Task: estimate the ωB97X-D3(BJ) result for the exchange reaction MoO2F2(g) + AlH(CH3)2(g) → MoH(O)2F(g) + Al(CH3)2F(g).
Answer: reaction entropy at 298 K and 1 bar 10.4 J/(mol K) and zero-point contribution to the reaction enthalpy 2.4 kJ/mol

Task: estimate the ωB97X-D3(BJ) result for the protolytic elimination of HCl from SiCl4 + H2O to form SiCl3OH in the gas phase.
Answer: reaction entropy at 298 K and 1 bar 18.3 J/(mol K) and zero-point contribution to the reaction enthalpy -5.5 kJ/mol

Q: What does ωB97X-D3(BJ) give for the gas-phase reaction of MoCl5 with HN(CH3)2 to form Mo(N(CH3)2)Cl4 by proton transfer and HCl elimination?
A: The reaction entropy at 298 K and 1 bar is -11.5 J/(mol K) and the zero-point contribution to the reaction enthalpy is -13.2 kJ/mol.

Q: What does ωB97X-D3(BJ) give for the gas-phase oxidative addition IrCp + H2 → IrH2Cp?
A: The reaction entropy at 298 K and 1 bar is -137.9 J/(mol K) and the zero-point contribution to the reaction enthalpy is 19.2 kJ/mol.

Task: estimate the ωB97X-D3(BJ) result for the gas-phase oxidative-addition pathway from IrCl(CO)2 + SiH2Cl2 to Ir(SiH2Cl)Cl2(CO)2.
Answer: reaction entropy at 298 K and 1 bar -176.0 J/(mol K) and zero-point contribution to the reaction enthalpy 3.8 kJ/mol

Task: estimate the ωB97X-D3(BJ) result for the gas-phase oxidative addition RhCl(CO)2 + N2H4 → Rh(NH2)2Cl(CO)2.
Answer: reaction entropy at 298 K and 1 bar -161.7 J/(mol K) and zero-point contribution to the reaction enthalpy -1.5 kJ/mol

Task: estimate the ωB97X-D3(BJ) result for the exchange reaction Zn(C2H5)2(g) + BH3(g) → ZnH(C2H5)(g) + BH2CH2CH3(g).
Answer: reaction entropy at 298 K and 1 bar 21.7 J/(mol K) and zero-point contribution to the reaction enthalpy 0.7 kJ/mol

Task: estimate the ωB97X-D3(BJ) result for the gas-phase abstraction MoO2(acac)2 + H → MoO2(CH3C(O)CHC(CH2)O)(acac) + H2 (acac: acetylacetonate).
Answer: reaction entropy at 298 K and 1 bar 22.1 J/(mol K) and zero-point contribution to the reaction enthalpy -8.8 kJ/mol

Q: What does ωB97X-D3(BJ) give for the exchange reaction NiCl2(g) + BH3(g) → NiHCl(g) + BH2Cl(g)?
A: The reaction entropy at 298 K and 1 bar is 30.0 J/(mol K) and the zero-point contribution to the reaction enthalpy is -3.4 kJ/mol.

Q: What does ωB97X-D3(BJ) give for the gas-phase abstraction Ni(acac)2 + Cl → Ni(CH3C(O)CHC(CH2)O)(acac) + HCl (acac: acetylacetonate) (remark: a ground state's spin is unsure)?
A: The reaction entropy at 298 K and 1 bar is 21.4 J/(mol K) and the zero-point contribution to the reaction enthalpy is -17.0 kJ/mol.

Task: estimate the ωB97X-D3(BJ) result for the gas-phase insertion SiF4 + SiH2 → SiH2FSiF3.
Answer: reaction entropy at 298 K and 1 bar -127.0 J/(mol K) and zero-point contribution to the reaction enthalpy 15.1 kJ/mol

Task: estimate the ωB97X-D3(BJ) result for the reaction CrO2Cl2(g) + Si2H6(g) → CrO2(SiH3)Cl(g) + SiH3Cl(g) (remark: a species has a lower, rearranged form).
Answer: reaction entropy at 298 K and 1 bar 17.2 J/(mol K) and zero-point contribution to the reaction enthalpy 1.2 kJ/mol

Q: What does ωB97X-D3(BJ) give for the vapor-phase abstraction reaction of CoCl2 with hydrogen atoms producing CoCl and HCl?
A: The reaction entropy at 298 K and 1 bar is 30.6 J/(mol K) and the zero-point contribution to the reaction enthalpy is 14.2 kJ/mol.

Q: What does ωB97X-D3(BJ) give for the gas-phase abstraction RhCl(PF3)2 + SiH3 → Rh(PF3)2 + SiH3Cl?
A: The reaction entropy at 298 K and 1 bar is 9.9 J/(mol K) and the zero-point contribution to the reaction enthalpy is 6.4 kJ/mol.

Task: estimate the ωB97X-D3(BJ) result for the gas-phase ligand exchange Al(CH3)2Cl + Al(CH3)2Cl → Al(CH3)Cl2 + Al(CH3)3.
Answer: reaction entropy at 298 K and 1 bar -9.1 J/(mol K) and zero-point contribution to the reaction enthalpy -0.8 kJ/mol

Task: estimate the ωB97X-D3(BJ) result for the gas-phase reaction HCl + Si(CH3)(OSiH3)3 → CH4 + SiCl(OSiH3)3 (second reactant: a molecular model of a methyl; surface modeled: a low-k organosilicate).
Answer: reaction entropy at 298 K and 1 bar 18.2 J/(mol K) and zero-point contribution to the reaction enthalpy 6.0 kJ/mol

Q: What does ωB97X-D3(BJ) give for the protolytic elimination of HI from TaI5 + HCOOH to form Ta(HCOO)I4 in the gas phase?
A: The reaction entropy at 298 K and 1 bar is -21.4 J/(mol K) and the zero-point contribution to the reaction enthalpy is -12.7 kJ/mol.

Task: estimate the ωB97X-D3(BJ) result for the gas-phase addition MoOF4 + SiH4 → MoH(SiH3O)F4.
Answer: reaction entropy at 298 K and 1 bar -134.0 J/(mol K) and zero-point contribution to the reaction enthalpy 11.3 kJ/mol

Q: What does ωB97X-D3(BJ) give for the gas-phase silylation Rh(acac)(cod) + SiH4 → Rh(SiH3)(cod) + Hacac (Hacac: acetylacetone (enol), acac: acetylacetonate, cod: 1,5-cyclooctadiene)?
A: The reaction entropy at 298 K and 1 bar is 65.2 J/(mol K) and the zero-point contribution to the reaction enthalpy is 4.5 kJ/mol.

Q: What does ωB97X-D3(BJ) give for the exchange reaction SiHCl3(g) + SiH(CH3)3(g) → SiH2Cl2(g) + SiCl(CH3)3(g)?
A: The reaction entropy at 298 K and 1 bar is 3.7 J/(mol K) and the zero-point contribution to the reaction enthalpy is 0.0 kJ/mol.

Q: What does ωB97X-D3(BJ) give for the reaction NiCl2(g) + SiH4(g) → Ni(SiH3)Cl(g) + HCl(g)?
A: The reaction entropy at 298 K and 1 bar is 33.1 J/(mol K) and the zero-point contribution to the reaction enthalpy is -4.1 kJ/mol.

Q: What does ωB97X-D3(BJ) give for the gas-phase ligand exchange Ti(N(CH3)2)4 + BH3 → TiH(N(CH3)2)3 + BH2N(CH3)2?
A: The reaction entropy at 298 K and 1 bar is 7.7 J/(mol K) and the zero-point contribution to the reaction enthalpy is 11.0 kJ/mol.

Task: estimate the ωB97X-D3(BJ) result for the reaction Si(CH3)4(g) + SiH4(g) → CH3Si(CH3)2SiH3(g) + CH4(g).
Answer: reaction entropy at 298 K and 1 bar 18.1 J/(mol K) and zero-point contribution to the reaction enthalpy 4.5 kJ/mol

Q: What does ωB97X-D3(BJ) give for the exchange reaction WOCl4(g) + Si2H6(g) → WH(O)Cl3(g) + SiH3SiH2Cl(g)?
A: The reaction entropy at 298 K and 1 bar is 33.8 J/(mol K) and the zero-point contribution to the reaction enthalpy is 3.0 kJ/mol.

Task: estimate the ωB97X-D3(BJ) result for the exchange reaction SiHCl3(g) + AlI3(g) → SiHCl2I(g) + AlClI2(g).
Answer: reaction entropy at 298 K and 1 bar 22.0 J/(mol K) and zero-point contribution to the reaction enthalpy -0.7 kJ/mol

Task: estimate the ωB97X-D3(BJ) result for the protolytic elimination of HF from AlF3 + HCl to form AlClF2 in the gas phase.
Answer: reaction entropy at 298 K and 1 bar 8.1 J/(mol K) and zero-point contribution to the reaction enthalpy 4.0 kJ/mol

Q: What does ωB97X-D3(BJ) give for the protolytic elimination of CH3CHCH2 from Rh(CH2CHCH2)(CO)2 + HI to form RhI(CO)2 in the gas phase?
A: The reaction entropy at 298 K and 1 bar is 42.9 J/(mol K) and the zero-point contribution to the reaction enthalpy is 10.6 kJ/mol.

Task: estimate the ωB97X-D3(BJ) result for the gas-phase ligand redistribution reaction Si(CH3)3(N(CH3)2) + AlH3 → SiH(CH3)2(N(CH3)2) + AlH2(CH3).
Answer: reaction entropy at 298 K and 1 bar 33.5 J/(mol K) and zero-point contribution to the reaction enthalpy 2.6 kJ/mol

Task: estimate the ωB97X-D3(BJ) result for the formation of MoF5 and SiCl3F from MoF6 and SiCl3 via gas-phase abstraction.
Answer: reaction entropy at 298 K and 1 bar 25.1 J/(mol K) and zero-point contribution to the reaction enthalpy 0.2 kJ/mol

Task: estimate the ωB97X-D3(BJ) result for the gas-phase reaction between RuO4 and Si2H6 yielding the addition product RuO2(SiH3O)2.
Answer: reaction entropy at 298 K and 1 bar -125.6 J/(mol K) and zero-point contribution to the reaction enthalpy 10.1 kJ/mol

Q: What does ωB97X-D3(BJ) give for the gas-phase insertion Ga(CH3)3 + SiF2 → Ga(SiF2CH3)(CH3)2?
A: The reaction entropy at 298 K and 1 bar is -139.6 J/(mol K) and the zero-point contribution to the reaction enthalpy is 9.1 kJ/mol.

Q: What does ωB97X-D3(BJ) give for AlF3 + SiF2 → Al(SiF3)F2 (insertion, gas phase)?
A: The reaction entropy at 298 K and 1 bar is -152.0 J/(mol K) and the zero-point contribution to the reaction enthalpy is 7.7 kJ/mol.